First-principles data

With r²SCAN+rVV10 + harmonic transition-state theory on rescaled rev-vdW-DF2 geometries and vibrations, we obtain for inward hopping of B atoms at the Al₃Sc(111) surface with Al/Sc termination (1.1 × 10¹⁴ B atoms/cm², from the preferred adsorption site to the preferred site up to 2.15 Å below the surface) (remark: not checked against measurements) a base-10 logarithm of the rate constant in s⁻¹ at 200 °C of 3.9, a base-10 logarithm of the rate constant in s⁻¹ at 300 °C of 5.6 and a base-10 logarithm of the rate constant in s⁻¹ at 400 °C of 6.8.
Calculations on the reaction B-N + H2 → B-H + H-N of one molecule with one B-N bond in a-SiBCN containing 8 at.% H (Si₂₈B₂₄N₅₄C₈H₁₀ cell) (at one 1.4 Å bond picked as typical, with the attacked B bonded to 2 N and 1 C, and the leaving N to 1 H, 1 B and 1 Si at angles of 120° and 123° to the bond) with transition-state theory on r²SCAN+rVV10 (remark: not checked against measurements; the glass is a bond-switching model; this glass's gap and easiest reactions may be those of defects; may be several orders of magnitude too high; the attacked bond doesn't fully break; no tunnelling or back reaction) yield an intrinsic rate constant at 25 °C with the molecule in place at the bond (log10 of the value in s⁻¹) of -24.2 and a log10 of the rate in s⁻¹, normalized per bond, at the equilibrium gas loading for 1 bar and 25 °C of -26.6.
With transition-state theory on ωB97M(2)//PBE0-D3(BJ) with Lindemann falloff, we obtain for the gas-phase reaction Zn(N(CH3)2)(C2H5) → ZnH(N(CH3)2) + C2H4 (remark: the same calculation in ωB97M-V missed its lab check on main-group rates) a log10 k (s⁻¹) at 300 °C in 100 Pa N₂ of -6.6.
Calculations on the gas-phase reaction Al(Me-amd)(C2H5)2 → AlH(Me-amd)(C2H5) + C2H4 (Me-amd: N,N'-dimethylacetamidinate) with transition-state theory on r²SCAN-D4//PBE0-D3(BJ) with Lindemann falloff (remark: the same calculation in ωB97M-V missed its lab check on main-group rates) yield a log10 k (s⁻¹) at 300 °C in 100 Pa N₂ of -4.4.